* CuAu-ordered Ga$_{0.5}$Al$_{0.5}$N in P$\bar{4}$m2, no. 115: DFT-PBE density 4.624 g/cm³, mean distance to the nearest neighbour 1.923 Å, lattice constant a 3.168 Å, lattice constant c 4.462 Å, mean distance from the N site to its 4 nearest neighbours 1.938 Å
* TaGe in P6$_{3}$/mmc, no. 194: DFT-PBE density 9.481 g/cm³, mean distance to the nearest neighbour 2.560 Å, lattice constant a 4.476 Å, lattice constant c 5.119 Å, mean distance from the Ta site to its 4 nearest neighbours 2.572 Å
* Ga$_{3}$InN$_{3}$As in P3m1, no. 156: DFT-PBE density 5.907 g/cm³, mean distance to the nearest neighbour 2.068 Å, lattice constant a 3.494 Å, lattice constant c 11.72 Å, mean distance from the N site to its 4 nearest neighbours 2.097 Å
* δ′-Ti2N in I41/amd: DFT-PBEsol density 4.923 g/cm³, mean distance to the nearest neighbour 2.031 Å, lattice constant a 4.108 Å, lattice constant c 8.775 Å, mean distance from the Ti site to its 3 nearest neighbours 2.051 Å; vs observed: a = 4.14, c = 8.805 Å (δ', 298 K, nominal composition, outside single-phase range); Ti2N (P42/mnm): density 4.913 g/cm³ (X-ray density)
* Ir$_{2}$PdPtSi$_{4}$ in Pm, no. 6: DFT-PBE density 11.19 g/cm³, mean distance to the nearest neighbour 2.415 Å, lattice constant a 5.475 Å, lattice constant b 3.554 Å, lattice constant c 6.090 Å, β of the conventional cell 90.12 °
* ordered AlAs$_{0.5}$P$_{0.5}$ in P3m1, no. 156: DFT-PBEsol density 3.063 g/cm³, mean distance to the nearest neighbour 2.399 Å, lattice constant a 3.942 Å, lattice constant c 19.32 Å, mean distance from the Al site to its 4 nearest neighbours 2.415 Å
* SnO$_{2}$ (tin dioxide) in Imma, no. 74: DFT-PBEsol density 3.854 g/cm³, mean distance to the nearest neighbour 1.973 Å, lattice constant a 4.018 Å, lattice constant b 12.86 Å, lattice constant c 10.05 Å, mean distance from the Sn site to its 4 nearest neighbours 2.005 Å; vs observed: SnO2 (cassiterite, P42/mnm): density 6.95 g/cm³ (single crystal)
* PdCuSn2 in P-3m1: DFT-PBEsol density 8.910 g/cm³, mean distance to the nearest neighbour 2.638 Å, lattice constant a 4.084 Å, mean distance from the Pd site to its 8 nearest neighbours 2.720 Å